Simulation summary

crystal & symmetry & system & method & average electron velocity over the first 50 nm at 100 kV/cm along the slowest direction [10⁷ cm/s] & electron drift mobility along the applied field from Monte Carlo simulation (slowest direction) [cm²/Vs] \\
\hline
orthorhombic GaHg₂AgS₄ & Pmn2₁, No. 31 & bands: hse06, direction: slowest, kelvin: 300, field: 100, length: 50 & ensemble Monte Carlo (on r2SCAN's valleys corrected by HSE06) & 3.02 & 650 \\